formula & symmetry & case & functional & remark & A$_{iso}$(²⁹Si) [MHz] & anisotropic part b of the silicon-29 hyperfine interaction (where A∥ = a + 2b) [MHz] \\
\hline
diamond cubic Si & Fd-3m & Zn on Si's site next to interstitial Fe, charge -1, spin 3/2, about C3v symmetry, nucleus: Si with 4 Si at 2.35 to 2.36 Å, 4.61 Å from the atom with the most spin, mean of 3 alike & DD-PBE0 on HSE06 geometries & the isotropic part lacks core polarization & -1.99 & -0.39 \\
4H-SiC & P63mc & interstitial W, 4H polytype, charge +3, spin 1/2, about Cs symmetry, nucleus: Si with 4 C at 1.83 to 1.99 Å and 1 W at 2.50 Å, 2.5 Å from the atom with the most spin, mean of 2 alike & HSE06 & the isotropic part lacks core polarization & 13.8 & -1.15 \\
α-quartz SiO2 & P3221 & B on Si's site next to C on Si's site, charge 0, spin 1/2, about C1 symmetry, nucleus: Si with 4 O at 1.60 to 1.66 Å, 1.66 Å from the atom with the most spin & PBEsol on HSE06 geometries & the isotropic part lacks core polarization & 39.6 & 0.89 \\
β-Si$_3$N$_4$ & P6$_3$/m & point defect P$_{Si}$, charge -2, spin 1/2, about C1 symmetry, nucleus: Si with 4 N at 1.72 to 1.75 Å, 2.59 Å from the atom with the most spin & HSE06 & this charge is never the stable one; the isotropic part lacks core polarization & -13.0 & -2.10 \\